Simulation summary

With HSE06 + Boltzmann transport with a constant relaxation time, we obtain for B19 WIr (Pmma) (r2SCAN structure, axes b < a < c) (remark: the same calculation in r2SCAN missed its lab check on Hall coefficients for a constant mean free path) an ordinary weak-field Hall coefficient at 295 K (negative if electron-like) (field along a) of 2.13 ×10⁻¹⁰ m³/C, an ordinary weak-field Hall coefficient at 295 K (negative if electron-like) (field along b) of 2.64 ×10⁻¹⁰ m³/C, an ordinary weak-field Hall coefficient at 295 K (negative if electron-like) (field along c) of 1.17 ×10⁻¹⁰ m³/C and an ordinary weak-field Hall coefficient at 295 K (negative if electron-like) (averaged over directions) of 1.98 ×10⁻¹⁰ m³/C.

With r2SCAN on r2SCAN+rVV10 geometries, we obtain for a surface Ir atom (bonded to 9 Ir, and to I of the adsorbate; 1.2 Å below the adsorbate-free surface's top heavy atom) beside intact adsorbed HI on Ir(111) slab with a p(2×2) array of O adatoms in threefold fcc positions (¼ monolayer) (0.98 nm⁻² coverage) (remark: at best metastable, as a reacted form is lower) a Bader charge of Ir (ground state) of -0.08 e and a Bader charge of Ir (with the core hole, counting its charge) of -0.23 e.